Simulation summary

## monoclinic hafnium dioxide (No. 14), Sc_Hf–V_O pair, charge +2, spin 1/2, on the O site with 3 Hf at a mean 2.08 Å, about C1 symmetry, nucleus: Hf with 7 O at 2.04 to 2.31 Å, 2.31 Å from the atom with the most spin
r²SCAN on HSE06 geometries results
remark: the isotropic part lacks core polarization
isotropic ¹⁷⁷Hf hyperfine coupling a: -15.0 MHz
axial ¹⁷⁷Hf hyperfine coupling b (A∥ = a + 2b): -0.48 MHz